Simulation summary

B2GP-PLYP-D3(BJ)//ωB97X-D3(BJ) gives gaseous OsOF⁺ (singlet, cation of: fluorooxoosmium) (remark: a ground state's spin is unsure) a ΔE_elec(triplet − singlet) of 0.19 eV. DFT-PBEsol predicts that Pca2_1 Hf₀.₅Zr₀.₅O₂:Mo with 12.5% Mo and 6.25% charge-compensating vacancies, both on the cation sublattice (0 GPa, Zr₁₄Hf₁₂Mo₄O₆₄ quasirandom supercell, single configuration, single domain, 1-axis on the long axis, 3-axis on the polarization vector as defined from cubic fluorite) (remark: not checked against measurements) has an elastic stiffness constant C44 of 58 GPa, an elastic stiffness constant C55 of 25 GPa and an elastic stiffness constant C66 of 68 GPa. r2SCAN + spin-orbit coupling gives LaSn₂ [Cmmm] (relaxed using the r2SCAN functional, a the shortest axis and b the longest) a (ρ₀λ)_a, constant mean free path of 15.6 ×10⁻¹⁶ Ω m², a b-axis ρ₀λ figure of merit in the constant-mean-free-path approximation of 31.9 ×10⁻¹⁶ Ω m², a ρ₀λ product along c (constant mean free path approximation) of 20.4 ×10⁻¹⁶ Ω m² and a ρλ (constant λ, from direction-averaged σ) of 20.8 ×10⁻¹⁶ Ω m². DFT-PBEsol predicts that a vacant Si site on the (112̄0) surface of C40-phase VSi₂ with mixed Si/V termination (unreconstructed surface, lowest-energy termination) (remark: the same calculation in r2SCAN missed its lab check on pure metals' adatoms; its lowest form is V vacancy plus V on Si's site; may include the magnetism of the slab's underside; uses lower magnetic states in which it wasn't relaxed; this ideal face wouldn't be stable in equilibrium) has a migration energy Em for motion along [001] of 1.47 eV, a diffusion activation energy parallel to [001], including the defect formation energy, for the stoichiometric crystal at 300 °C of 2.80 eV, an Em along [001] (from the lowest metastable state on the path) of 1.41 eV, a migration barrier perpendicular to [001] of 1.29 eV, an effective diffusion barrier across [001], formation energy plus migration barrier, stoichiometric crystal at 300 °C of 2.62 eV and an Em across [001] (from the lowest metastable state on the path) of 1.23 eV. LC-ωPBE-D3(BJ)/SMD//B3LYP-D4 gives the aqueous cleavage of the Si-H bond of Si(OSiH3)3-H (a cluster model of silicon's native oxide) by HO2⁻ (keeping its O-O bond) (3 additional explicit water molecules, 1 M etchant, associative mechanism) (remark: this method missed its lab check) a ΔG of the reactant complex vs. separated reactants (25 °C) of 27.2 kJ/mol, a G_rel of the 1st TS (forming Si–O bond, 25 °C, zero at separated reactants) of 41.1 kJ/mol, a Gibbs free energy of the intermediate (adduct) relative to the separated reactants at 25 °C of 4.3 kJ/mol, a free energy of the second transition state (Si–H bond breaking and hydrogen transfer) with respect to the isolated reactants at 25 °C of 51.4 kJ/mol and a Gibbs free energy of the product complex relative to the separated reactants at 25 °C of -60.2 kJ/mol. r2SCAN+rVV10 predicts that a full inhibitor layer of trichloro(propyl)silane (bound by Si(nPr)Cl3 + H* → SiC3H7Cl2* + HCl) on amorphous Al₂O₃ surface bearing 7.2 OH groups per nm² (supercell area 1.11 nm², surface density 2.7 molecules per nm²) (remark: one patch of a glass that a learned potential made; the slab has a lower form) has a vacuum-aligned highest occupied level of the slab of -6.84 eV and a vacuum-referenced conduction band minimum (CBM) of the slab of -2.18 eV. r2SCAN+rVV10 predicts that an antiparallel bilayer of ZrSe2 on GaSe with its upper layer shifted 1/6 of the cell's long diagonal from AbbA AcB stacking (sites lettered from the bottom, anions in capitals, strained to a common lattice, AbbA BaC is at 1/3) (remark: not checked against measurements) has a sliding energy relative to the AbbA BaC registry of 36.57 meV per unit cell, a perpendicular distance between facing atomic planes of neighbouring layers of 3.553 Å and an electrostatic potential of the top vacuum region relative to the bottom one of -109.3 mV. HSE06 ΔSCF on r2SCAN geometries gives an O atom (of a hydroxyl; neighbours Zn at 2.01 Å (which has 4 O), Zn at 2.06 Å (5 O), In at 2.45 Å (6 O); H at 0.975 Å; 0.98 Å from the defect) at interstitial H (charge -1; as a hydroxyl; nearest metals Ga at 2.4 Å, Zn at 2.5 Å, Zn at 2.5 Å, In at 2.6 Å and In at 3.1 Å) in amorphous InGaZnO4 of low density (5.24 g/cm³) (remark: a learned potential made the glass; metals trap two of the electrons, and in HSE06 such forms are almost never as stable as charge +1; includes a lasting rearrangement of the glass; without the cell's charged background, about 0.2 eV higher per unit of positive charge) an O 1s binding energy relative to the average for oxygen in the defect-free film of 0.53 eV. DFT-HSE06 predicts that a pair made of a C vacancy and a substitutional Al impurity at the Si site (V_C–Al_Si) in 4H-SiC (4H polytype, charge 0, spin 1/2, on the hexagonal site of C and the quasi-cubic site of Si, about Cs symmetry, nucleus: Si with 4 C at 1.88 to 1.89 Å, 3.04 Å from the atom with the most spin, mean of 2 alike) (remark: the isotropic part lacks core polarization) has an isotropic hyperfine constant a(²⁹Si) of -21.8 MHz and a ²⁹Si anisotropic HFCC A_aniso (A∥ = A_iso + 2A_aniso) of -1.91 MHz. ωB97M-V//r2SCAN+rVV10 predicts that the reaction Hf(HCOO)3* + F* → Hf vacancy + HfF(HCOO)3(g) at a top Hf atom (originally bonded to 6 F) on (100) HfF₄ (A = 1.52 nm² per surface cell) (remark: not checked against measurements) has an energy to desorb the etch product of 5.45 eV. TASK on r2SCAN+rVV10 geometries gives a shorted capacitor of polar (Pca21) Hf0.5Zr0.5O2 (001) between Ti-ended TiN(111) electrodes (8 cation planes thick, ordered alloy, rock-salt TiN strained to fit the film, abrupt single-domain model, polarization counted from cubic fluorite, with 1/6 O removed for each outermost cation at its top interface, at the bottom electrode) (remark: the same calculation in r2SCAN+rVV10 missed its lab check; a band edge is near the Fermi level in r2SCAN+rVV10, so carriers may spill into the film; includes any change in the interface's bonding) a change in the interfacial barrier EC − EF on ferroelectric switching (P away from minus toward the electrode) of 0.44 eV. DFT (LDA) predicts that lutetium-doped wurtzite GaN (8.33% of cation sites) ((0001) layer biaxially strained by +1%, one Ga₄₄Lu₄N₄₈ quasirandom cell, no configurational averaging) (remark: not checked against measurements) has a vL along c at constant D of 7.16 km s⁻¹.